With rVV10, we obtain for BrCdSb [#11] a theoretical density of 5.491 g/cm^3, an average nearest-neighbor distance ⟨d_NN⟩ of 2.799 Å, a unit-cell parameter a of 4.821 Å, a unit-cell parameter b of 4.273 Å, a unit cell dimension c of 9.410 Å and a β angle of the conventional unit cell of 101.5 °.

Calculations on CGeSi2 [#31] (-1.2% strain applied along the [010] axis) with GGA-PBEsol yield a density of states within about 0.2 eV of the Fermi energy of 0.169 states/eV per atom, an energy difference ΔE with respect to the unstrained lattice of 1.429 meV atom⁻¹ and a σ (uniaxial, tension positive) of -2.536 GPa.

Calculations on BeCd3SeTe3 [#160] with GGA-PBEsol yield a mean atomic volume of 29 Å3/atom.

Calculations on AuI2Rb [#194] with GGA-PBEsol yield a Voigt–Reuss–Hill shear modulus of 0.82 GPa, a Young's modulus E in the Hill approximation of 2.38 GPa, an elastic stiffness constant C11 of 7.71 GPa, an elastic stiffness constant C12 of 5.31 GPa and an elastic stiffness constant C13 of 6.37 GPa.